1. monoclinic Hf$_6$Ni$_2$S [C2/m, no. 12]: r²SCAN Bader volume averaged over Hf sites 17.9 Å3, Bader volume averaged over Ni sites 20.7 Å3, Bader volume averaged over S sites 19.4 Å3
2. tetragonal LiBaAgGeS$_4$ [I-4, no. 82]: r²SCAN Bader volume averaged over Li sites 4.0 Å3, Bader volume averaged over Ag sites 22.7 Å3, Bader volume averaged over Ba sites 26.3 Å3, Bader volume averaged over Ge sites 12.4 Å3, Bader volume averaged over S sites 29.9 Å3
3. monoclinic Hf$_2$ZrNi$_4$P$_4$ [Pm, no. 6]: r²SCAN Bader volume averaged over Hf sites 12.7 Å3, Bader volume averaged over Zr sites 12.7 Å3, Bader volume averaged over Ni sites 12.1 Å3, Bader volume averaged over P sites 18.3 Å3
4. orthorhombic La$_4$Co$_3$O$_{10}$ [Fmm2, no. 42]: r2SCAN+U Bader volume averaged over La sites 17.7 Å3, Bader volume averaged over Co sites 7.2 Å3, Bader volume averaged over O sites 11.6 Å3
5. Zr6MnSi2 [P-62m]: r²SCAN Bader volume averaged over Zr sites 17.3 Å3, Bader volume averaged over Mn sites 22.6 Å3, Bader volume averaged over Si sites 25.8 Å3
6. Zr6PTe2 [P-62m]: r²SCAN Bader volume averaged over Zr sites 18.0 Å3, Bader volume averaged over P sites 21.8 Å3, Bader volume averaged over Te sites 30.4 Å3
7. Zn3GaCr8S16 [R3m]: r²SCAN Bader volume averaged over Zn sites 13.4 Å3, Bader volume averaged over Ga sites 13.5 Å3, Bader volume averaged over Cr sites 9.6 Å3, Bader volume averaged over S sites 23.1 Å3
8. tetragonal BaPdZnSi$_2$ [I-4m2, no. 119]: r²SCAN Bader volume averaged over Ba sites 23.6 Å3, Bader volume averaged over Pd sites 21.0 Å3, Bader volume averaged over Zn sites 15.4 Å3, Bader volume averaged over Si sites 20.0 Å3
9. monoclinic Y$_3$Rh$_7$Si$_4$ [C2/m, no. 12]: r²SCAN Bader volume averaged over Y sites 13.6 Å3, Bader volume averaged over Rh sites 18.9 Å3, Bader volume averaged over Si sites 13.2 Å3
10. rhombohedral CuAuSbTe [R-3m, no. 166]: r²SCAN Bader volume averaged over Cu sites 14.8 Å3, Bader volume averaged over Au sites 23.9 Å3, Bader volume averaged over Sb sites 25.2 Å3, Bader volume averaged over Te sites 31.2 Å3
11. orthorhombic SrCo$_2$SbN [Cmcm, no. 63]: r²SCAN Bader volume averaged over Sr sites 17.0 Å3, Bader volume averaged over Co sites 13.8 Å3, Bader volume averaged over Sb sites 26.1 Å3, Bader volume averaged over N sites 13.7 Å3
12. orthorhombic Fe$_3$Co$_3$Ga$_2$ [Pmmm, no. 47]: r²SCAN Bader volume averaged over Fe sites 11.3 Å3, Bader volume averaged over Co sites 12.0 Å3, Bader volume averaged over Ga sites 12.0 Å3